Ge2Ni2O5 in P-3m1
functional: rev-vdW-DF2
formation enthalpy: -0.9 eV/atom

FePO3 in R3m
functional: RPBE
remark: doubtful: it includes the strain energy of another functional's geometry
formation enthalpy: -1.2 eV/atom

K4ZnCSe in R3m
functional: LDA
remark: doubtful: it includes the strain energy of another functional's geometry
formation enthalpy: 0.0 eV/atom

Re3Cr3Pt2 in Amm2
functional: PET-OMat-S (machine-learned potential)
formation enthalpy: -0.1 eV/atom